Simulation summary

* GaAl2N3 in P3m1, In substituting for Ga (site 2 of 2), 1 in 8: DFT (PBE) a-axis lattice constant 3.171 Å, lattice constant c 15.39 Å, average distance from the dopant site to its 4 nearest neighbors 2.101 Å, lattice volume change on a per-atom basis 1.470 %
* ZnTe, (10-10) film, about 11 Å thick: HSE06 hybrid DFT ionisation energy 5.63 eV
* orthorhombic HfSnO4 (hafnium tin oxide) in Cmmm, orthorhombic, neutral Sn vacancy, biaxial ε∥ = +3% on (001) ≡ {001}_tet, 24 atoms/cell, μi from the pure elements: DFT (PBEsol) energy of formation 11.92 eV
* SnGe2 in P-6m2, neutral Ge interstitial, 36-atom cell, Sn-rich: DFT (PBE) energy of formation 1.71 eV
* monoclinic ordered SnS0.5TeSe0.5 in P2/m, monoclinic: PBE+D3(BJ) theoretical density 6.056 g/cm3, mean nearest-neighbor separation 2.778 Å, a-axis lattice constant 6.826 Å, unit-cell edge length b 3.921 Å, lattice constant c 12.37 Å, conventional-cell β 91.91 degrees
* cubic LiAg2Ge (lithium silver germanide) in Fm-3m, cubic: rSCAN electronic density of states near the Fermi level (within about 0.2 eV) 0.242 states/eV per atom, avg. Fermi velocity vF 10.58 10⁵ m/s
* 3R-MoSe2 in R3m, rhombohedral, atomically thin sheet, 2-layer: PBE+D3(BJ) mh* (harmonic average over directions) 1.318 m_0
* InGaSe2 in P-3m1, sheet, 2 layers: DFT-LDA electron affinity (EA) 4.75 eV